DD-PBE0 gives an O vacancy holding one H in amorphous In-Y oxide (In:Y = 5:1) (mean over sites) (remark: a learned potential made the glass; not checked against measurements) a reaction energy per H of filling the vacancy from H2 gas (negative if favourable) (charge 0 when empty and +1 when filled, Fermi level at the conduction band minimum) of -0.09 eV and a reaction energy per H of filling the vacancy from H2 gas (negative if favourable) (charge +2 when empty and +1 when filled, Fermi level at the conduction band minimum) of -0.42 eV.
r²SCAN predicts that an O vacancy with one H inside, in amorphous InTiO (cation ratio In:Ti = 5:1) (site average) (remark: a learned potential made the glass; not checked against measurements) has a reaction energy per H of filling the vacancy from H2 gas (negative if favourable) (charge 0 when empty and +1 when filled, Fermi level at the conduction band minimum) of -0.60 eV and a reaction energy per H of filling the vacancy from H2 gas (negative if favourable) (charge +2 when empty and +1 when filled, Fermi level at the conduction band minimum) of -0.21 eV.